Simulation summary

Cr5Ge3 (I4/mcm), no spin; r²SCAN; calculated Eg 0.0 eV